Compound; Space group; Theory; Formation energy [eV per atom]
PdPt2RhSe4I2F2; Pm; rev-vdW-DF2; -0.6
KSc3O4; R-3m; DFT-PBEsol; -2.9
B3As2P; Cmc2_1; DFT (r2SCAN); -0.2
TbNiRhAs2; P4/nmm; DFT (r2SCAN); -1.0